First-principles data

A Ga atom (bonded to 5 O; 2.80 Å from the defect) at an O vacancy (charge +2; the missing O was bonded to 2 In, 1 Ga and 1 Zn; nearest metals In at 2.3 Å, Zn at 2.4 Å, In at 2.5 Å, Ga at 2.8 Å and Zn at 3.3 Å) in amorphous form of InGaZnO$_4$ was studied in r2SCAN (remark: such values missed their lab check; a learned potential made the glass), where its NQCC C_Q for Ga-71 equals 21.5 MHz and its asymmetry parameter η of the electric field gradient tensor equals 0.23.